{"formula": "Cr3PtB3", "sg": "Cmcm", "xc": "r2SCAN meta-GGA", "Cr 3d electron count per atom (filled states)": 5.0, "E_F-referenced center of mass of the occupied Cr 3d partial DOS [eV]": -2.32, "Pt 5d electron count per atom (filled states)": 8.7, "E_F-referenced center of mass of the occupied Pt 5d partial DOS [eV]": -4.94, "B 2p electron count per atom (filled states)": 2.6, "E_F-referenced center of mass of the occupied B 2p partial DOS [eV]": -4.83}
{"formula": "Zr2Mn5AlB2", "sg": "P4/mbm", "xc": "r2SCAN meta-GGA", "B 2p electron count per atom (filled states)": 2.7, "E_F-referenced center of mass of the occupied B 2p partial DOS [eV]": -3.56}
{"formula": "rhodium copper boride (Rh5Cu5B2)", "sg": "F-43m", "xc": "r2SCAN meta-GGA", "Rh 4d electron count per atom (filled states)": 8.3, "E_F-referenced center of mass of the occupied Rh 4d partial DOS [eV]": -2.88, "Cu 3d electron count per atom (filled states)": 9.8, "E_F-referenced center of mass of the occupied Cu 3d partial DOS [eV]": -2.67, "B 2p electron count per atom (filled states)": 2.4, "E_F-referenced center of mass of the occupied B 2p partial DOS [eV]": -4.83}
{"formula": "Lu-Ag-Sn compound LuAgSn", "sg": "P63mc", "xc": "r2SCAN meta-GGA", "Lu 5d electron count per atom (filled states)": 2.2, "E_F-referenced center of mass of the occupied Lu 5d partial DOS [eV]": -2.85, "Lu 4f electron count per atom (filled states)": 14, "E_F-referenced center of mass of the occupied Lu 4f partial DOS [eV]": -5.82, "Ag 4d electron count per atom (filled states)": 9.7, "E_F-referenced center of mass of the occupied Ag 4d partial DOS [eV]": -5.76}
{"formula": "HoB2", "sg": "P6/mmm", "xc": "r2SCAN meta-GGA", "Ho 5d electron count per atom (filled states)": 2.0, "E_F-referenced center of mass of the occupied Ho 5d partial DOS [eV]": -2.95, "B 2p electron count per atom (filled states)": 2.4, "E_F-referenced center of mass of the occupied B 2p partial DOS [eV]": -3.01}
{"formula": "Pu2ClF6", "sg": "Immm", "xc": "r2SCAN+U", "F 2p electron count per atom (filled states)": 5.5, "E_F-referenced center of mass of the occupied F 2p partial DOS [eV]": -5.06}
{"formula": "Mg-Pd-Au compound Mg2PdAu2", "sg": "C2/m", "xc": "r2SCAN meta-GGA", "Pd 4d electron count per atom (filled states)": 9.7, "E_F-referenced center of mass of the occupied Pd 4d partial DOS [eV]": -2.82, "Au 5d electron count per atom (filled states)": 9.8, "E_F-referenced center of mass of the occupied Au 5d partial DOS [eV]": -4.84}
{"formula": "V3Cr3Ga2", "sg": "Pmm2", "xc": "r2SCAN meta-GGA", "V 3d electron count per atom (filled states)": 4.0, "E_F-referenced center of mass of the occupied V 3d partial DOS [eV]": -1.59, "Cr 3d electron count per atom (filled states)": 5.1, "E_F-referenced center of mass of the occupied Cr 3d partial DOS [eV]": -2.13, "Ga 4s electron count per atom (filled states)": 1.2, "E_F-referenced center of mass of the occupied Ga 4s partial DOS [eV]": -7.43}
{"formula": "calcium vanadium oxide (CaV2O4)", "sg": "Fddd", "xc": "r2SCAN+U", "V 3d electron count per atom (filled states)": 3.1, "occupied V 3d band centre relative to the VBM [eV]": -2.28, "O 2p electron count per atom (filled states)": 5.1, "occupied O 2p band centre relative to the VBM [eV]": -4.14}
{"formula": "Ca2HN", "sg": "Fd-3m", "xc": "r2SCAN meta-GGA", "N 2p electron count per atom (filled states)": 4.9, "occupied N 2p band centre relative to the VBM [eV]": -0.50, "H 1s electron count per atom (filled states)": 1.6, "occupied H 1s band centre relative to the VBM [eV]": -3.28}
{"formula": "neodymium palladium germanide (Nd2Pd3Ge5)", "sg": "Ibam", "xc": "r2SCAN meta-GGA", "Ge 4p electron count per atom (filled states)": 2.7, "E_F-referenced center of mass of the occupied Ge 4p partial DOS [eV]": -3.62}
{"formula": "zirconium iridium bismuth antimonide (Zr2Ir2BiSb)", "sg": "Pm", "xc": "r2SCAN meta-GGA", "Zr 4d electron count per atom (filled states)": 3.0, "occupied Zr 4d band centre relative to the VBM [eV]": -2.14, "Ir 5d electron count per atom (filled states)": 8.1, "occupied Ir 5d band centre relative to the VBM [eV]": -2.70, "Bi 6s electron count per atom (filled states)": 1.6, "occupied Bi 6s band centre relative to the VBM [eV]": -11.53}
{"formula": "CuO8RhS2", "sg": "C2/m", "xc": "r2SCAN meta-GGA", "Cu 3d electron count per atom (filled states)": 9.6, "E_F-referenced center of mass of the occupied Cu 3d partial DOS [eV]": -1.36, "Rh 4d electron count per atom (filled states)": 7.3, "E_F-referenced center of mass of the occupied Rh 4d partial DOS [eV]": -2.92, "S 3p electron count per atom (filled states)": 1.2, "E_F-referenced center of mass of the occupied S 3p partial DOS [eV]": -9.10}
{"formula": "CeIr2P2", "sg": "P4/nmm", "xc": "r2SCAN meta-GGA", "P 3p electron count per atom (filled states)": 3.4, "E_F-referenced center of mass of the occupied P 3p partial DOS [eV]": -5.33}
{"formula": "Cr2MgO9P2", "sg": "Pnma", "xc": "r2SCAN+U", "Cr 3d electron count per atom (filled states)": 4.0, "occupied Cr 3d band centre relative to the VBM [eV]": -2.88, "P 3p electron count per atom (filled states)": 1.0, "occupied P 3p band centre relative to the VBM [eV]": -7.03, "O 2p electron count per atom (filled states)": 5.1, "occupied O 2p band centre relative to the VBM [eV]": -4.65}
{"formula": "Cr32N3", "sg": "P2/m", "xc": "r2SCAN meta-GGA", "Cr 3d electron count per atom (filled states)": 5.0, "E_F-referenced center of mass of the occupied Cr 3d partial DOS [eV]": -2.67, "N 2p electron count per atom (filled states)": 4.2, "E_F-referenced center of mass of the occupied N 2p partial DOS [eV]": -6.56}